We ran ωB97M-V//r2SCAN+rVV10 on the reaction O-H* + AlMe2(OiPr) → O-AlMe2* + iPrOH (AlMe2(OiPr) = isopropoxodimethylaluminium) at a full inhibitor layer of bis(dimethylamino)dimethylsilane (bound by SiMe2(NMe2)2 + H* → SiC4H12N* + C2H7N; 1.8 per nm²) on a-Al2O3 slab with 7.2 surface OH per nm² (1.11 nm² cell) (remark: not checked against measurements; one patch of a glass that a learned potential made; the slab has a lower form) and found that its transition-state energy referenced to the reactants at infinite separation is -0.52 eV, its transition-state energy relative to the adsorbed state is 1.45 eV, its ΔE‡ shift of the TS level by the inhibitor (inhibited − uninhibited, best site on each) is 1.81 eV, its E(adsorbed products) − E(separated reactants) is -1.16 eV and its reaction energy to the fully separated products, referenced to the separated reactants is -0.65 eV.
When the reaction MoO2Cl2 → MoO2Cl* + Cl* at a full inhibitor layer of aniline (bound by aniline + OH* → C6H6N* + H2O; 4.2 per nm²) on a-HfO2 slab with 6.7 surface OH per nm² (1.19 nm² cell) is calculated with optB88-vdW//r2SCAN+rVV10 (remark: not checked against measurements; an unconfirmed saddle; one patch of a glass that a learned potential made), the transition-state energy referenced to the reactants at infinite separation is 0.82 eV, the transition-state energy relative to the adsorbed state is 1.40 eV and the ΔE‡ shift of the TS level by the inhibitor (inhibited − uninhibited, best site on each) is 2.34 eV.
We ran rev-vdW-DF2//r2SCAN+rVV10 on the reaction Zr(NMe2)4 → C8H23N4Zr* + H* (by C-H scission; Zr(NMe2)4 = tetrakis(dimethylamido)zirconium) at a full inhibitor layer of aniline (bound by aniline → C6H6N* + ½ H2; 2.0 per nm²) on clean W(110) (1.48 nm² cell) (remark: not checked against measurements) and found that its transition-state energy referenced to the reactants at infinite separation is -0.31 eV, its ΔE‡ shift of the TS level by the inhibitor (inhibited − uninhibited, best site on each) is 2.90 eV and its E(adsorbed products) − E(separated reactants) is -1.17 eV.
When the reaction [C5H7O2]* + MoOF4 → F* + [C5H7O2]MoOF3* at a full inhibitor layer of acetylacetone (enol) (bound by Hacac → C5H7O2* + ½ H2; 3.3 per nm²) on clean Mo(110) (1.54 nm² cell) is calculated with r2SCAN+rVV10 (remark: not checked against measurements; from a constrained structure, not a true saddle), the transition-state energy referenced to the reactants at infinite separation is -0.59 eV.
When the reaction Ru(tmm)(CO)3 → Ru(tmm)(CO)2* + CO (Ru(tmm)(CO)3 = tricarbonyl(trimethylenemethane)ruthenium) at a full inhibitor layer of trimethoxy(propyl)silane (bound by Si(nPr)(OMe)3 + H* → SiC5H13O2* + CH4O; 1.8 per nm²) on TiN(111) with a full monolayer of O at the next-layer N lattice sites and 1/3 ML H bonded to O (1.62 nm² cell) is calculated with rev-vdW-DF2//r2SCAN+rVV10 (remark: not checked against measurements; from a constrained structure, not a true saddle), the transition-state energy referenced to the reactants at infinite separation is 1.78 eV, the transition-state energy relative to the adsorbed state is 2.27 eV and the ΔE‡ shift of the TS level by the inhibitor (inhibited − uninhibited, best site on each) is 0.58 eV.
We ran optB88-vdW//r2SCAN+rVV10 on the reaction [C6H15O3Si]* + Ru(PhEt)(Et-chd) → [C6H15O3Si]Ru(PhEt)* + Et-chd (Ru(PhEt)(Et-chd) = (1-ethyl-1,4-cyclohexadiene)(ethylbenzene)ruthenium) at a full inhibitor layer of trimethoxy(propyl)silane (bound by Si(nPr)(OMe)3 → SiC6H15O3* + ½ H2; 1.9 per nm²), less one molecule per cell, on clean Ru(0001) (1.57 nm² cell) (remark: not checked against measurements; from a constrained structure, not a true saddle; the constraint may raise the top) and found that its transition-state energy referenced to the reactants at infinite separation is 1.82 eV and its transition-state energy relative to the adsorbed state is 3.36 eV.
When the reaction Mo(cht)(CO)3 → Mo(cht)(CO)2* + CO (Mo(cht)(CO)3 = tricarbonyl(cycloheptatriene)molybdenum) at a full inhibitor layer of (dimethylamino)trimethylsilane (bound by SiMe3(NMe2) + H* → SiC3H9* + C2H7N; 2.8 per nm²) on a-SiO2 slab with 4.1 surface OH per nm² (1.45 nm² cell) is calculated with r2SCAN+rVV10 (remark: not checked against measurements; a spectator ligand has slipped on or left its metal; from a constrained structure, not a true saddle; one patch of a glass that a learned potential made; the slab has a lower form), the transition-state energy referenced to the reactants at infinite separation is 2.45 eV, the transition-state energy relative to the adsorbed state is 3.06 eV and the ΔE‡ shift of the TS level by the inhibitor (inhibited − uninhibited, best site on each) is 1.77 eV.
We ran rev-vdW-DF2 on r2SCAN+rVV10 geometries on the reaction Si-O + H2 → Si-H + H-O of one molecule with one Si-O bond in fluorine-doped silicate glass (SiOF) with 7 at% F (Si36F8O68 supercell) (at one 1.62 Å bond picked as typical, with the attacked Si bonded to 4 O, and the leaving O to 2 Si at an angle of 128° to the bond) (remark: barely checked against measurements; the glass is a bond-switching model; probably about 0.2 eV too low, to judge by coupled cluster on molecules; a higher saddle may lie on the way) and found that its energy of the activated complex relative to the free gas and the bare glass is 2.57 eV and its E_act with respect to the molecule's most favorable state next to the bond is 2.71 eV.
When the reaction Si-H + H2O → Si-OH + H2 of one molecule with one Si-H bond in a-SiN:H ([H] = 20 at.%, cell composition Si44N62H26) (lowest found in a search over such bonds) is calculated with rev-vdW-DF2 on r2SCAN+rVV10 geometries (remark: barely checked against measurements; the glass is a bond-switching model; probably about 0.2 eV too low, to judge by coupled cluster on molecules), the energy of the activated complex relative to the free gas and the bare glass is 0.70 eV.
When the reaction Ru(EtCp)2 → C14H17Ru* + H* (by C-H scission, and then H2O leaves to the gas; Ru(EtCp)2 = bis(ethylcyclopentadienyl)ruthenium) at a full inhibitor layer of ethanol (bound by EtOH + OH* → C2H5O* + H2O; 5.6 per nm²), less one molecule per cell, on model native oxide of Cu: Cu2O(100), bridging OH coverage 5.6 per nm² (1.43 nm² cell) is calculated with optB88-vdW//r2SCAN+rVV10 (remark: not checked against measurements; from a constrained structure, not a true saddle; the highest top is that of the by-product's leaving), the transition-state energy referenced to the reactants at infinite separation is 1.05 eV, the transition-state energy relative to the adsorbed state is 1.95 eV and the energy of an earlier top, at which the bonds change (relative to the separated reactants) is 0.80 eV.
We ran r2SCAN+rVV10 on the reaction N-H* + Mo(C6H6)2 → N-Mo(C6H6)(C6H6·H)* on AlN(0001) with three NH2 and one NH3 per four surface Al atoms (1.00 nm² cell) (remark: this method missed its lab check on barriers; a lower path may exist; a structure isn't fully relaxed; the polar slab has an unscreened field) and found that its transition-state energy referenced to the reactants at infinite separation is 2.92 eV.
We ran optB88-vdW//r2SCAN+rVV10 on the reaction Hf(NMe2)4 → C8H23HfN4* + H* (by C-H scission; Hf(NMe2)4 = tetrakis(dimethylamido)hafnium) at a full inhibitor layer of butylamine (bound by BuNH2 → C4H10N* + ½ H2; 6.1 per nm²), less one molecule per cell, on clean Cu(111) (1.48 nm² cell) (remark: not checked against measurements) and found that its transition-state energy referenced to the reactants at infinite separation is 1.81 eV and its transition-state energy relative to the adsorbed state is 2.67 eV.